{"compound": "BaAl4S7", "space_group": "Pmn21", "method": "DFT (r2SCAN)", "Δa/a0 in percent at a ΔV/V0 of 1%": 0.39, "percentage b-axis strain at 1% volumetric strain": 0.30, "percentage change in lattice constant c for a volume change of 1%": 0.31}
{"compound": "PrCd3P3", "space_group": "P63/mmc", "method": "DFT (r2SCAN)", "Δa/a0 in percent at a ΔV/V0 of 1%": 0.28, "percentage change in lattice constant c for a volume change of 1%": 0.44}
{"compound": "BiSc6O12", "space_group": "R-3", "method": "DFT (r2SCAN)", "Δa/a0 in percent at a ΔV/V0 of 1%": 0.33, "percentage change in lattice constant c for a volume change of 1%": 0.34}
{"compound": "columbite-type ZnV2O6", "method": "DFT (r2SCAN)", "Δa/a0 in percent at a ΔV/V0 of 1%": 0.31, "percentage b-axis strain at 1% volumetric strain": 0.48, "percentage change in lattice constant c for a volume change of 1%": 0.22}
{"compound": "FeAlF5", "space_group": "Immm", "method": "r2SCAN+U", "Δa/a0 in percent at a ΔV/V0 of 1%": 0.25, "percentage b-axis strain at 1% volumetric strain": 0.52, "percentage change in lattice constant c for a volume change of 1%": 0.23}
{"compound": "ZrTiN", "space_group": "Pmmn", "method": "DFT (r2SCAN)", "Δa/a0 in percent at a ΔV/V0 of 1%": 0.30, "percentage b-axis strain at 1% volumetric strain": 0.17, "percentage change in lattice constant c for a volume change of 1%": 0.53}
{"compound": "Hf3SiO8", "space_group": "I-42m", "method": "DFT (r2SCAN)", "Δa/a0 in percent at a ΔV/V0 of 1%": 0.28, "percentage change in lattice constant c for a volume change of 1%": 0.44}
{"compound": "Y3IrO7", "space_group": "P21/m", "method": "DFT (r2SCAN)", "Δa/a0 in percent at a ΔV/V0 of 1%": 0.24, "percentage b-axis strain at 1% volumetric strain": 0.31, "percentage change in lattice constant c for a volume change of 1%": 0.32}
{"compound": "DyRu2Ge2", "space_group": "I4/mmm", "method": "DFT (r2SCAN)", "Δa/a0 in percent at a ΔV/V0 of 1%": 0.30, "percentage change in lattice constant c for a volume change of 1%": 0.39}
{"compound": "DyCl3", "space_group": "Cmcm", "method": "r2SCAN+rVV10", "Δa/a0 in percent at a ΔV/V0 of 1%": 0.05, "percentage b-axis strain at 1% volumetric strain": 0.78, "percentage change in lattice constant c for a volume change of 1%": 0.17}
{"compound": "Ba2YCu4O8 (Y124)", "method": "DFT (r2SCAN)", "Δa/a0 in percent at a ΔV/V0 of 1%": 0.10, "percentage b-axis strain at 1% volumetric strain": 0.54, "percentage change in lattice constant c for a volume change of 1%": 0.36}
{"compound": "perovskite YRuO3", "method": "DFT (r2SCAN)", "Δa/a0 in percent at a ΔV/V0 of 1%": 0.09, "percentage b-axis strain at 1% volumetric strain": 0.39, "percentage change in lattice constant c for a volume change of 1%": 0.52}
{"compound": "monoclinic PrAl3(BO3)4", "method": "DFT (r2SCAN)", "Δa/a0 in percent at a ΔV/V0 of 1%": 0.39, "percentage b-axis strain at 1% volumetric strain": 0.20, "percentage change in lattice constant c for a volume change of 1%": 0.49}
{"compound": "HfGeTe", "space_group": "P4/nmm", "method": "r2SCAN+rVV10", "Δa/a0 in percent at a ΔV/V0 of 1%": 0.30, "percentage change in lattice constant c for a volume change of 1%": 0.41}
{"compound": "Sb2TeS5", "space_group": "Cmcm", "method": "r2SCAN+rVV10", "Δa/a0 in percent at a ΔV/V0 of 1%": 0.07, "percentage b-axis strain at 1% volumetric strain": 0.80, "percentage change in lattice constant c for a volume change of 1%": 0.13}
{"compound": "rhombohedral YOF", "space_group": "R-3m", "method": "DFT (r2SCAN)", "Δa/a0 in percent at a ΔV/V0 of 1%": 0.31, "percentage change in lattice constant c for a volume change of 1%": 0.39}